Simulation summary

Crystal	Case	Method	Remark	Lower limit of log10 of the uptake rate on Cu(111) over that on bare HfO2 (150 °C)	Lower limit of log10 of the uptake rate on Cu(111) over that on bare HfO2 (250 °C)	Lower limit of log10 of the uptake rate on Cu(111) over that on bare HfO2 (350 °C)	Upper limit of log10 of the uptake rate on Cu(111) over that on bare HfO2 (150 °C)	Upper limit of log10 of the uptake rate on Cu(111) over that on bare HfO2 (250 °C)	Upper limit of log10 of the uptake rate on Cu(111) over that on bare HfO2 (350 °C)
bare Cu(111) versus bare amorphous HfO2	initial uptake of HfCl4 after the inhibitor (dimethylamino)trimethylsilane (100 Pa; a layer with a one-molecule gap in each cell wherever it stays, which leaves bare HfO2 with none), partial pressure of the precursor: 10 Pa	transition-state theory on rev-vdW-DF2//r²SCAN+rVV10 (no better than guessing on published processes)	this method missed its lab check on sticking probabilities; first steps on ideal surfaces, not a film's selectivity; one patch of a glass that a learned potential made; the limits are for a further step that takes 1 s or no time; this approach missed its lab check on selectivity; uptake on bare HfO2 may be too high	-8.8	-10.2	-11.1	0.0	0.0	-0.1